Calculated properties

compound, space group, system, theory, remark, result
"La2O3(0001) (hexagonal, hydroxylated, 10.0 OH/nm²)", -, "C atom (bonded to H and 2 O, and to O of the surface) of intact adsorbed HCOOH, 0.83 nm⁻² coverage", r2SCAN on r2SCAN+rVV10 geometries, "one of several forms of this termination; the surface is metastable, as it has a lower form; at best metastable, as a reacted form is lower; a bond of the surface opens; a little less sure, as it converged slowly", Bader charge of C with the core hole (hole charge included) 0.45 e; increase in the adsorbate's Bader electron population with the core hole (an overestimate of the charge transfer) 0.57
4H-SiC, P63mc, "Al on Si's site next to Si on C's site, 4H polytype, charge +1, on the Si site with 4 C at 1.88 to 1.89 Å and the C site with 4 Si at 1.89 Å, atom: C with 3 Si at 1.86 to 1.92 Å and 1 Al at 1.92 Å, 1.9 Å from the defect", r²SCAN, -, ground-state Bader charge of C -2.69 e; Δq_Bader(C) relative to the pristine bulk 0.04 e